Calculated properties

When the reaction Pb* + CO(g) → Pb(CO)* at a top Pb atom (originally bonded to 7 F) on β-phase PbF$_{2}$(111) (1.35 nm² cell) is calculated with RPBE//r2SCAN+rVV10 (remark: not checked against measurements; a state may be metastable), the reaction energy of ligand uptake is 2.61 eV.
We ran HSE06-D3(BJ)//r2SCAN+rVV10 on the reaction Sn(SCH3)* + F* + CH3SH(g) → Sn(SCH3)2* + HF(g) at a top Sn atom (originally bonded to 6 F) on (001) surface of SnF$_{4}$ (1.65 nm² cell) (remark: not checked against measurements; a state may be metastable) and found that its reaction energy of ligand uptake is 0.12 eV.
When the reaction Cr(hfac)2* + F* + Hhfac(g) → Cr(hfac)3* + HF(g) at a top Cr atom (originally bonded to 5 F) on (01$\bar{1}$2) CrF$_{3}$ at the fivefold site (1.27 nm² cell) is calculated with HSE06-D3(BJ)//r2SCAN+rVV10 (remark: not checked against measurements; a state may be metastable; crowded by its periodic images), the reaction energy of ligand uptake is 1.18 eV.
We ran ωB97M-V//r2SCAN+rVV10 on the reaction Zn* + THF(g) → Zn(THF)* at a top Zn atom (originally bonded to 5 F) on ZnF2(110) (1.65 nm² cell) (remark: not checked against measurements) and found that its reaction energy of ligand uptake is -1.48 eV.
When the reaction CaBr* + F* + HBr(g) → CaBr2* + HF(g) at a top Ca atom (originally bonded to 7 F) on (111) surface of CaF$_{2}$ (1.52 nm² cell) is calculated with HSE06-D3(BJ)//r2SCAN+rVV10 (remark: not checked against measurements; a state may be metastable), the reaction energy of ligand uptake is -0.33 eV.
We ran RPBE//r2SCAN+rVV10 on the reaction Zr(tfac)* + F* + Htfac(g) → Zr(tfac)2* + HF(g) (tfac = trifluoroacetylacetonate) at a top Zr atom (originally bonded to 6 F; already out on the surface, 6.4 Å from its lattice site) on fluorinated monoclinic ZrO2(-111), with 18.0 F per nm² (in a rebuilt form of the surface, 1.33 nm² cell) (remark: not checked against measurements; crowded by its periodic images; the surface has many rebuilt forms, and lower ones may exist; the surface is metastable, as it has a lower form) and found that its reaction energy of ligand uptake is 0.42 eV.
We ran rev-vdW-DF2//r2SCAN+rVV10 on the reaction Cu* + DME(g) → Cu(DME)* (DME = 1,2-dimethoxyethane) at a top Cu atom (originally bonded to 3 Cl) on (110) surface of CuCl (1.60 nm² cell) (remark: not checked against measurements; the whole slab distorted, so it may not be the real surface) and found that its reaction energy of ligand uptake is -0.68 eV.
We ran ωB97M-V//r2SCAN+rVV10 on the reaction Ga* + Cl* + Htfac(g) → Ga(tfac)* + HCl(g) (tfac = trifluoroacetylacetonate) at a top Ga atom (originally bonded to 3 N and 2 Cl) on GaN(0001) with three Cl for every four top Ga atoms (1.05 nm² cell) (remark: not checked against measurements; the polar slab has an unscreened field) and found that its reaction energy of ligand uptake is -0.18 eV.
When the reaction La(PEt3)* + PEt3(g) → La(PEt3)2* at a top La atom (originally bonded to 8 Cl) on (10$\bar{1}$0) surface of LaCl$_{3}$ (1.96 nm² cell) is calculated with HSE06-D3(BJ)//r2SCAN+rVV10 (remark: not checked against measurements; a state may be metastable), the reaction energy of ligand uptake is -0.52 eV.
We ran rev-vdW-DF2//r2SCAN+rVV10 on the reaction Hf* + CNCH3(g) → Hf(CNCH3)* at a top Hf atom (originally bonded to 4 O and 3 Cl) on chlorinated monoclinic HfO2(-111), with 9.2 Cl per nm² (1.31 nm² cell) (remark: not checked against measurements; includes the strain of a crowded layer; may include a rearrangement of the surface) and found that its reaction energy of ligand uptake is -1.71 eV.
We ran r2SCAN+rVV10 on the reaction Sn(HCOO)3* + F* + HCOOH(g) → Sn(HCOO)4* + HF(g) at a top Sn atom (originally bonded to 5 O and 1 F) on fluorinated (110) surface of rutile SnO$_{2}$ bearing 9.3 F atoms per nm² (1.29 nm² cell) (remark: not checked against measurements; a state may be metastable; sensitive to the slab's thickness) and found that its reaction energy of ligand uptake is 1.53 eV.
When the reaction GaH* + F* + H2(g) → GaH2* + HF(g) at a top Ga atom (originally bonded to 5 F) on GaF3(01-12) at its fivefold site (2.01 nm² cell) is calculated with HSE06-D3(BJ)//r2SCAN+rVV10 (remark: not checked against measurements; a state may be metastable), the reaction energy of ligand uptake is 1.21 eV.
When the reaction HfH* + F* + SiH4(g) → HfH2* + SiH3F(g) at a top Hf atom (originally bonded to 6 F) on HfF4(-111) (1.78 nm² cell) is calculated with HSE06-D3(BJ)//r2SCAN+rVV10 (remark: not checked against measurements), the reaction energy of ligand uptake is 0.99 eV.
We ran ωB97M-V//r2SCAN+rVV10 on the reaction Ba(py)* + pyridine(g) → Ba(py)2* (py = pyridine) at a top Ba atom (originally bonded to 7 F) on (111) surface of BaF$_{2}$ (1.48 nm² cell) (remark: not checked against measurements; a state may be metastable) and found that its reaction energy of ligand uptake is -0.53 eV.
When the reaction Y* + F* + SiI4(g) → YI* + SiFI3(g) at a top Y atom (originally bonded to 3 O and 3 F) on bixbyite-structure Y$_{2}$O$_{3}$(111) fluorinated to 3.1 F per nm² (1.94 nm² cell) is calculated with ωB97M-V//r2SCAN+rVV10 (remark: not checked against measurements; a state may be metastable), the reaction energy of ligand uptake is -0.54 eV.
We ran RPBE//r2SCAN+rVV10 on the reaction Al* + PEt3(g) → Al(PEt3)* at a top Al atom (originally bonded to 3 F and 3 O) on F-terminated α-Al$_{2}$O$_{3}$(0001) (10.2 F/nm²) (in a rebuilt form of the surface, 1.37 nm² cell) (remark: not checked against measurements; the surface has many rebuilt forms, and lower ones may exist) and found that its reaction energy of ligand uptake is -0.92 eV.
When the reaction Co* + N2H4(g) → Co(N2H4)* at a top Co atom (originally bonded to 5 Cl) on (10$\bar{1}$4) surface of CoCl$_{2}$ (1.49 nm² cell) is calculated with RPBE//r2SCAN+rVV10 (remark: not checked against measurements; its electronic state is in doubt), the reaction energy of ligand uptake is -0.58 eV.
When the reaction Si(hfac)2* + Hhfac(g) → Si(hfac)3* + H* (on O) at a top Si atom (originally bonded to 4 O) on a-SiO$_{2}$, 1.4 free OH per square nanometre (1.45 nm² cell) is calculated with ωB97M-V//r2SCAN+rVV10 (remark: not checked against measurements; a state is an ion pair, not a neutral adsorbed molecule; a state may be metastable; another Si also takes a fifth neighbour, which the equation doesn't show; crowded by its periodic images; one patch of a glass that a learned potential made; the site is in a strained three-membered ring; the surface is metastable, as it has a lower form), the reaction energy of ligand uptake is -0.80 eV.
When the reaction ScBr* + F* + HBr(g) → ScBr2* + HF(g) at a top Sc atom (originally bonded to 6 F) on ScF$_{3}$(100) (6-fold coordinated site) (1.62 nm² cell) is calculated with HSE06-D3(BJ)//r2SCAN+rVV10 (remark: not checked against measurements), the reaction energy of ligand uptake is -0.01 eV.
When the reaction Cu* + Cl* + iPrOH(g) → Cu(OiPr)* + HCl(g) at a top Cu atom (originally bonded to 4 Cl) on (001) surface of CuCl$_{2}$ (1.67 nm² cell) is calculated with r2SCAN+rVV10 (remark: not checked against measurements; a lower magnetic state may exist), the reaction energy of ligand uptake is 0.62 eV.
We ran r2SCAN+rVV10 on the reaction Si* + F* + CH3SH(g) → Si(SCH3)* + HF(g) at a top Si atom (originally bonded to 3 N and 1 F) on (0001) surface of β-Si$_{3}$N$_{4}$ covered with 6.0 F/nm² and 6.0 NH/nm² (1.50 nm² cell) (remark: not checked against measurements) and found that its reaction energy of ligand uptake is 0.97 eV.
When the reaction Ga* + iPrOH(g) → Ga(OiPr)* + H* (on O) at a top Ga atom (originally bonded to 3 O) on clean (010) facet of β-Ga$_{2}$O$_{3}$ (1.37 nm² cell) is calculated with RPBE//r2SCAN+rVV10 (remark: not checked against measurements; a state may be metastable; the surface is metastable, as it has a lower form), the reaction energy of ligand uptake is -2.33 eV.
We ran ωB97M-V//r2SCAN+rVV10 on the reaction Zr(py)* + pyridine(g) → Zr(py)2* (py = pyridine) at a top Zr atom (originally bonded to 6 F) on glassy ZrF$_{4}$ (1.39 nm² cell) (remark: not checked against measurements; one site of one small amorphous model) and found that its reaction energy of ligand uptake is -1.56 eV.
When the reaction AlI2* + F* + SiI4(g) → AlI3* + SiFI3(g) at a top Al atom (originally bonded to 6 F) on sixfold-coordinated site on the α-AlF$_{3}$ (01$\bar{1}$2) surface (1.92 nm² cell) is calculated with rev-vdW-DF2//r2SCAN+rVV10 (remark: not checked against measurements; a state may be metastable), the reaction energy of ligand uptake is 1.44 eV.
We ran ωB97M-V//r2SCAN+rVV10 on the reaction Ti(Me2amd)2* + H(Me2amd)(g) → Ti(Me2amd)3* + H* (on O) (Me2amd = N,N'-dimethylacetamidinate) at a top Ti atom (originally bonded to 5 O) on clean rutile TiO$_{2}$(110) surface (1.15 nm² cell) (remark: not checked against measurements; a state may be metastable; crowded by its periodic images; sensitive to the slab's thickness) and found that its reaction energy of ligand uptake is 0.60 eV.
We ran rev-vdW-DF2//r2SCAN+rVV10 on the reaction MgI* + F* + SiI4(g) → MgI2* + SiFI3(g) at a top Mg atom (originally bonded to 5 F) on MgF2(110) (1.58 nm² cell) (remark: not checked against measurements; a state may be metastable) and found that its reaction energy of ligand uptake is 0.87 eV.